Computed values

Y5Ru2Bi [I4/mcm] was studied in DFT-r2SCAN, where its ratio of the second-greatest to the greatest of the three principal plasma energies equals 0.87, its share of sunlight that a flat surface absorbs equals 45 %, its transmittance of daylight through a film 10 nm thick equals 25 %, its plasmonic quality −ε1/ε2 at 633 nm equals 0.00, its reflectance at 633 nm equals 53 % and its contrast of the reflectance between polarisations at 633 nm equals 5 points.

Co3GeSi5 [P3m1] was studied in DFT-r2SCAN, where its ratio of the second-greatest to the greatest of the three principal plasma energies equals 1, its share of sunlight that a flat surface absorbs equals 43 %, its transmittance of daylight through a film 10 nm thick equals 53 %, its plasmonic quality −ε1/ε2 at 555 nm equals 0.00, its reflectance at 555 nm equals 28 % and its contrast of the reflectance between polarisations at 555 nm equals 0 points.

Ba4InO [Cmcm] was studied in DFT-r2SCAN (remark: only rough, in a semimetal), where its ratio of the second-greatest to the greatest of the three principal plasma energies equals 0.90.

Within r²SCAN+rVV10, Bi9Te [Pmma] is found to have a ratio of the second-greatest to the greatest of the three principal plasma energies of 0.56, a share of sunlight that a flat surface absorbs of 19 %, a transmittance of daylight through a film 10 nm thick of 14 %, a plasmonic quality −ε1/ε2 at 633 nm of 1.13, a reflectance at 633 nm of 83 % and a contrast of the reflectance between polarisations at 633 nm of 12 points.

Within r²SCAN+rVV10, SnBi6Sb2Se [R3m] (remark: only rough, in a semimetal) is found to have a ratio of the second-greatest to the greatest of the three principal plasma energies of 0.97.

Within DFT-r2SCAN, Na3IrB [P4/nmm] is found to have a ratio of the second-greatest to the greatest of the three principal plasma energies of 1, a share of sunlight that a flat surface absorbs of 31 %, a transmittance of daylight through a film 10 nm thick of 73 %, a plasmonic quality −ε1/ε2 at 633 nm of 1.47, a reflectance at 633 nm of 65 % and a contrast of the reflectance between polarisations at 633 nm of 19 points.

Within DFT-r2SCAN, PdGa3 [P42/mnm] is found to have a ratio of the second-greatest to the greatest of the three principal plasma energies of 0.90, a share of sunlight that a flat surface absorbs of 31 %, a transmittance of daylight through a film 10 nm thick of 16 %, a plasmonic quality −ε1/ε2 at 532 nm of 0.44, a reflectance at 532 nm of 66 % and a contrast of the reflectance between polarisations at 532 nm of 12 points.

Lu2Sc4SiS5 [C2/m] was studied in DFT-r2SCAN, where its ratio of the second-greatest to the greatest of the three principal plasma energies equals 0.95, its share of sunlight that a flat surface absorbs equals 46 %, its transmittance of daylight through a film 200 nm thick equals 1 %, its plasmonic quality −ε1/ε2 at 555 nm equals 0.00, its reflectance at 555 nm equals 21 % and its contrast of the reflectance between polarisations at 555 nm equals 3 points.

AgGaAl4 [Cmcm] was studied in DFT-r2SCAN, where its ratio of the second-greatest to the greatest of the three principal plasma energies equals 0.86, its share of sunlight that a flat surface absorbs equals 13 %, its transmittance of daylight through a film 10 nm thick equals 8 %, its plasmonic quality −ε1/ε2 at 633 nm equals 1.69, its reflectance at 633 nm equals 88 % and its contrast of the reflectance between polarisations at 633 nm equals 2 points.

Within DFT-r2SCAN, MgCuSn [Pnma] is found to have a ratio of the second-greatest to the greatest of the three principal plasma energies of 0.97, a share of sunlight that a flat surface absorbs of 38 %, a transmittance of daylight through a film 10 nm thick of 35 %, a plasmonic quality −ε1/ε2 at 633 nm of 0.00, a reflectance at 633 nm of 36 % and a contrast of the reflectance between polarisations at 633 nm of 10 points.

Within r²SCAN+rVV10, Tl2CdTaS2 [R3m] is found to have a ratio of the second-greatest to the greatest of the three principal plasma energies of 1, a share of sunlight that a flat surface absorbs of 36 %, a transmittance of daylight through a film 10 nm thick of 47 %, a plasmonic quality −ε1/ε2 at 633 nm of 0.99, a reflectance at 633 nm of 62 % and a contrast of the reflectance between polarisations at 633 nm of 51 points.

LiGe [I4_1/amd] was studied in DFT-r2SCAN, where its ratio of the second-greatest to the greatest of the three principal plasma energies equals 0.62, its share of sunlight that a flat surface absorbs equals 37 %, its transmittance of daylight through a film 10 nm thick equals 23 %, its plasmonic quality −ε1/ε2 at 633 nm equals 0.00, its reflectance at 633 nm equals 57 % and its contrast of the reflectance between polarisations at 633 nm equals 32 points.

Within r²SCAN+rVV10, SnBi8Se [Imm2] is found to have a ratio of the second-greatest to the greatest of the three principal plasma energies of 0.42, a share of sunlight that a flat surface absorbs of 26 %, a transmittance of daylight through a film 10 nm thick of 12 %, a plasmonic quality −ε1/ε2 at 633 nm of 0.56, a reflectance at 633 nm of 77 % and a contrast of the reflectance between polarisations at 633 nm of 12 points.

Within r²SCAN+rVV10, ZrN [R-3m] is found to have a ratio of the second-greatest to the greatest of the three principal plasma energies of 0.52, a share of sunlight that a flat surface absorbs of 49 %, a transmittance of daylight through a film 10 nm thick of 43 %, a plasmonic quality −ε1/ε2 at 633 nm of 0.00, a reflectance at 633 nm of 53 % and a contrast of the reflectance between polarisations at 633 nm of 25 points.

Within DFT-r2SCAN, Tb12P3Se10 [P-1] is found to have a ratio of the second-greatest to the greatest of the three principal plasma energies of 0.95, a share of sunlight that a flat surface absorbs of 54 %, a transmittance of daylight through a film 200 nm thick of 9 %, a plasmonic quality −ε1/ε2 at 555 nm of 0.00, a reflectance at 555 nm of 9 % and a contrast of the reflectance between polarisations at 555 nm of 3 points.

Within r²SCAN+rVV10, CuGeAsTe [P2_1/c] is found to have a ratio of the second-greatest to the greatest of the three principal plasma energies of 0.69, a share of sunlight that a flat surface absorbs of 60 %, a transmittance of daylight through a film 10 nm thick of 51 %, a plasmonic quality −ε1/ε2 at 1064 nm of 0.32, a reflectance at 1064 nm of 49 % and a contrast of the reflectance between polarisations at 1064 nm of 56 points.

Within DFT-r2SCAN, PtGaAl [F-43m] is found to have a ratio of the second-greatest to the greatest of the three principal plasma energies of 1, a share of sunlight that a flat surface absorbs of 19 %, a transmittance of daylight through a film 10 nm thick of 54 %, a plasmonic quality −ε1/ε2 at 633 nm of 3.46, a reflectance at 633 nm of 88 % and a contrast of the reflectance between polarisations at 633 nm of 0 points.

Within DFT-r2SCAN, MgAuZn [P4/nmm] is found to have a ratio of the second-greatest to the greatest of the three principal plasma energies of 1, a share of sunlight that a flat surface absorbs of 16 %, a transmittance of daylight through a film 10 nm thick of 30 %, a plasmonic quality −ε1/ε2 at 300 nm of 1.00, a reflectance at 300 nm of 58 % and a contrast of the reflectance between polarisations at 300 nm of 4 points.

Zr9S2 [P2_1/c] was studied in DFT-r2SCAN, where its ratio of the second-greatest to the greatest of the three principal plasma energies equals 0.93, its share of sunlight that a flat surface absorbs equals 40 %, its transmittance of daylight through a film 10 nm thick equals 20 %, its plasmonic quality −ε1/ε2 at 633 nm equals 0.04, its reflectance at 633 nm equals 58 % and its contrast of the reflectance between polarisations at 633 nm equals 2 points.

Y10AuP5S4 [P4/mmm] was studied in DFT-r2SCAN, where its ratio of the second-greatest to the greatest of the three principal plasma energies equals 1, its share of sunlight that a flat surface absorbs equals 54 %, its transmittance of daylight through a film 10 nm thick equals 63 %, its plasmonic quality −ε1/ε2 at 633 nm equals 0.00, its reflectance at 633 nm equals 20 % and its contrast of the reflectance between polarisations at 633 nm equals 6 points.

CuIn4N4 [P-6m2] was studied in DFT-r2SCAN (remark: only rough, in a semimetal), where its ratio of the second-greatest to the greatest of the three principal plasma energies equals 0.72.

Be12SiB6 [Pmm2] was studied in DFT-r2SCAN, where its ratio of the second-greatest to the greatest of the three principal plasma energies equals 1, its share of sunlight that a flat surface absorbs equals 52 %, its transmittance of daylight through a film 10 nm thick equals 59 %, its plasmonic quality −ε1/ε2 at 633 nm equals 0.16, its reflectance at 633 nm equals 37 % and its contrast of the reflectance between polarisations at 633 nm equals 21 points.

Within DFT-r2SCAN, Ca5Sm2Rh [C2/m] is found to have a ratio of the second-greatest to the greatest of the three principal plasma energies of 0.90, a share of sunlight that a flat surface absorbs of 38 %, a transmittance of daylight through a film 10 nm thick of 50 %, a plasmonic quality −ε1/ε2 at 633 nm of 0.80, a reflectance at 633 nm of 60 % and a contrast of the reflectance between polarisations at 633 nm of 13 points.

SmRhIn [P-62m] was studied in DFT-r2SCAN, where its ratio of the second-greatest to the greatest of the three principal plasma energies equals 0.67, its share of sunlight that a flat surface absorbs equals 41 %, its transmittance of daylight through a film 10 nm thick equals 24 %, its plasmonic quality −ε1/ε2 at 633 nm equals 0.00, its reflectance at 633 nm equals 47 % and its contrast of the reflectance between polarisations at 633 nm equals 7 points.

Cs3Au7 [P-1] was studied in DFT-r2SCAN, where its ratio of the second-greatest to the greatest of the three principal plasma energies equals 0.99, its share of sunlight that a flat surface absorbs equals 42 %, its transmittance of daylight through a film 10 nm thick equals 66 %, its plasmonic quality −ε1/ε2 at 633 nm equals 0.73, its reflectance at 633 nm equals 49 % and its contrast of the reflectance between polarisations at 633 nm equals 53 points.

Within DFT-r2SCAN, Sc3Si5 [P-62m] is found to have a ratio of the second-greatest to the greatest of the three principal plasma energies of 1, a share of sunlight that a flat surface absorbs of 41 %, a transmittance of daylight through a film 10 nm thick of 17 %, a plasmonic quality −ε1/ε2 at 633 nm of 0.00, a reflectance at 633 nm of 54 % and a contrast of the reflectance between polarisations at 633 nm of 3 points.

Within r²SCAN+D4, Y3N2 [R-3m] is found to have a ratio of the second-greatest to the greatest of the three principal plasma energies of 1 and a share of sunlight that a flat surface absorbs of 61 %.

Within DFT-r2SCAN, TiNb3S8 [P2/m] is found to have a ratio of the second-greatest to the greatest of the three principal plasma energies of 0.45, a share of sunlight that a flat surface absorbs of 56 %, a plasmonic quality −ε1/ε2 at 1064 nm of 0.10, a reflectance at 1064 nm of 50 % and a contrast of the reflectance between polarisations at 1064 nm of 39 points.

MoO2 [Pnma] was studied in DFT-r2SCAN, where its ratio of the second-greatest to the greatest of the three principal plasma energies equals 0.28, its share of sunlight that a flat surface absorbs equals 64 %, its transmittance of daylight through a film 200 nm thick equals 3 %, its plasmonic quality −ε1/ε2 at 555 nm equals 0.00, its reflectance at 555 nm equals 30 % and its contrast of the reflectance between polarisations at 555 nm equals 22 points.

KPo4Te3 [R-3m] was studied in DFT-r2SCAN, where its ratio of the second-greatest to the greatest of the three principal plasma energies equals 1, its share of sunlight that a flat surface absorbs equals 22 %, its transmittance of daylight through a film 10 nm thick equals 11 %, its plasmonic quality −ε1/ε2 at 633 nm equals 0.85, its reflectance at 633 nm equals 81 % and its contrast of the reflectance between polarisations at 633 nm equals 4 points.

Sr21La6O26 [P1] was studied in DFT-r2SCAN (remark: only rough, in a semimetal), where its ratio of the second-greatest to the greatest of the three principal plasma energies equals 0.96.

Within r²SCAN+rVV10, LiCuMo2N4 [R3m] is found to have a ratio of the second-greatest to the greatest of the three principal plasma energies of 1, a share of sunlight that a flat surface absorbs of 63 %, a transmittance of daylight through a film 10 nm thick of 50 %, a plasmonic quality −ε1/ε2 at 633 nm of 0.00, a reflectance at 633 nm of 28 % and a contrast of the reflectance between polarisations at 633 nm of 8 points.